Compound; System; Functional; Remark; Result
methylated amorphous SiO₂ with 2.8 × 10¹⁴ Si-CH₃/cm² and 1.4 × 10¹⁴ OH/cm² (SiOCH model); "tricarbonyl(trimethylenemethane)ruthenium adsorbed on a full inhibitor layer of butanoic acid (bound by nPrCOOH + OH* → C4H7O2* + H2O; 0.7 per nm²), 1.45 nm² cell, gas at 10 Pa"; transition-state theory on ωB97M-V//r2SCAN+rVV10; "not checked against measurements; one patch of a glass that a learned potential made; the slab may have a lower form; with estimated vibrations"; lg θeq for molecular adsorption at 250 °C, with no reactions considered -8.7
a-Si₃N₄ with 4.3 NH₂/nm² and 4.3 NH/nm²; "MoO2Cl2 adsorbed on a full inhibitor layer of CF3COOH (bound by CF3COOH + NH2* → C2O2F3* + NH3; 3.4 per nm²), 1.16 nm² cell, gas at 10 Pa"; transition-state theory on HSE06-D3(BJ)//r2SCAN+rVV10; "not checked against measurements; one patch of a glass that a learned potential made; the slab has a lower form; with estimated vibrations"; lg θeq for molecular adsorption at 400 °C, with no reactions considered -7.4
clean (0001) surface of ruthenium; "(tert-butylimido)tris(dimethylamido)tantalum adsorbed on a full inhibitor layer of aniline (bound by aniline → C6H6N* + ½ H2; 1.9 per nm²), less one molecule per cell,, 1.57 nm² cell, gas at 10 Pa"; transition-state theory on r2SCAN+rVV10; "not checked against measurements; with estimated vibrations"; lg θeq for molecular adsorption at 250 °C, with no reactions considered 0.0
clean (110) surface of tungsten; "tris(dimethylamino)silane adsorbed on a full inhibitor layer of (dimethylamino)trimethylsilane (bound by SiMe3(NMe2) → SiC5H14N* + ½ H2; 2.0 per nm²), 1.48 nm² cell, gas at 10 Pa"; transition-state theory on r2SCAN+rVV10; "not checked against measurements; with estimated vibrations"; lg θeq for molecular adsorption at 250 °C, with no reactions considered -9.2